Simulation summary

| compound | space group | case | functional | result |
|---|---|---|---|---|
| Co$_2$La$_2$O$_5$ | C2/c, no. 15 | - | MACE-MPA-0 (machine-learned potential) | θ$_D$ from elastic constants 329.0 K |
| B2 AlIr | Pm$\bar{3}$m, no. 221 | - | v2-sregTM | average DOS within approximately ±0.4 eV of the Fermi level 0.338 states/eV per atom |
| MgBaAsH (11$\bar{2}$0) surface | P3m1, no. 156 | 4.5 Å thick film | TASK | electron affinity (EA) 0.70 eV |
| TaSc$_8$SbS$_4$ | Amm2, no. 38 | - | DFT (r2SCAN) | ΔH$_f$ -1.32 eV per atom |
| AuIr$_2$Y$_3$Mg$_3$ | P$\bar{6}$2m, no. 189 | - | optB88-vdW | average DOS within approximately ±0.4 eV of the Fermi level 0.625 states/eV per atom |
| Sr2PdTeO6 | C2/m | - | hybrid DFT (HSE06) | ΔH$_f$ -1.83 eV per atom |
| Nb$_9$Ta$_2$ | C2/m, no. 12 | - | optB88-vdW | average DOS within approximately ±0.4 eV of the Fermi level 1.427 states/eV per atom |
| TaNi4P2 | P42/mnm | (001) surface, 7.0 Å film | DFT (r2SCAN) | workfunction 4.79 eV |